crystal; space group; system; functional; remark; result
GeH4 on a Ge(100)-(2×1) slab whose dimer atoms each carry one Cl; -; molecular adsorption, coverage 0.78 nm⁻²; r2SCAN+rVV10 in VASP; not checked against measurements; E_ads (negative for stable adsorption) -0.15 eV
amorphous In-Ga-Zn oxide (In:Ga:Zn = 1:3:2); -; "O atom (neighbours Ga at 1.85 Å (which has 4 O), Ga at 1.87 Å (3 O), In at 2.19 Å (5 O); 2.65 Å from the defect) at an O vacancy (charge +1; the missing O was bonded to 3 In and 1 Ga; nearest metals Ga at 1.8 Å, In at 2.4 Å, In at 2.5 Å, In at 2.6 Å and Zn at 3.0 Å)"; HSE06 on r2SCAN geometries; "not checked against measurements; a learned potential made the glass; this form is never the stable one in HSE06"; "¹⁷O a_iso -66.4 MHz; smallest-magnitude principal value of the ¹⁷O hyperfine tensor -57.3 MHz; ¹⁷O hyperfine principal value (intermediate in magnitude) -57.5 MHz; principal value of A(¹⁷O) with the largest magnitude -84.4 MHz"
Si(100)-(2×1):Cl with one Cl on each dimer atom; -; "etch step (*Si)SiCl3 + HCl(g) → *SiH + SiCl4(g) (HCl breaking the last Si-Si back bond; once the site has reacted with 2 HCl), in-plane supercell area: 1.18 nm2"; rev-vdW-DF2//r2SCAN+rVV10; "not checked against measurements; includes the strain of a crowded layer"; binding energy of the reactant on the surface before reaction (negative if bound) -0.15 eV
substitutional Ag atom in the top layer of Ir(100); -; -; rev-vdW-DF2; the real surface reconstructs, unlike this one; "perpendicular height of silver measured from the outermost atoms of the clean surface 0.42 angstrom; off-site displacement of Ag 0.42 angstrom; distance from the silver atom to its nearest iridium neighbor 2.82 angstrom; partial charge on Ag from Bader analysis 0.13 e; maximum relaxation distance of any host atom 0.06 angstrom"
gadolinium-doped ZrO2 in the polar Pca2_1 phase, Gd on 6.25% of cation sites with compensating V_O on 1.56% of O sites; -; 0 GPa, one Zr30Gd2O63 quasirandom supercell, spatially uniform +P to −P switching, cross-plane oxygen motion through Pbcm; LDA; "the same calculation in r2SCAN+rVV10 missed its lab check; real films switch at far lower fields"; "theoretical intrinsic coercivity from the steepest slope of the polarization-reversal path, forward 16.7 MV/cm; backward intrinsic coercive field (maximum-slope estimate from the switching path) 14.6 MV/cm"
cobalt-doped ZrO2 in the polar Pca2_1 phase, Co on 9.38% of cation sites with compensating V_O on 4.69% of O sites; -; zero external stress, random alloy modelled by one Zr29Co3O61 SQS; r2SCAN+rVV10; -; "effective number of nearest neighbors of Co 5.2; mean bond length at Co sites 2.074 angstrom; effective number of nearest neighbors of Zr 6.5; mean bond length at Zr sites 2.133 angstrom; effective number of nearest neighbors of O 3.4; mean bond length at O sites 2.130 angstrom"
reaction Mo((CH3)3CN)2Cl2(g) → Mo(s) + 2 CH3C(CH2)CH3(g) + N2(g) + 2 HCl(g); -; -; rev-vdW-DF2; this method missed its lab check, putting depositions too far uphill; "E_elec(products) − E_elec(reactants) 2.94 eV; Gibbs reaction energy at 200 °C, all gases at 1 bar each -0.32 eV; Gibbs reaction energy at 300 °C, all gases at 1 bar each -0.92 eV; Gibbs reaction energy at 400 °C, all gases at 1 bar each -1.51 eV"
Zr; P63/mmc; Co in solid solution; RPBE on r2SCAN geometries; "the same calculation in r2SCAN missed its lab check on differences between solutes; this route is in doubt"; Q_vac (equilibrium, from the most stable site) 2.73 eV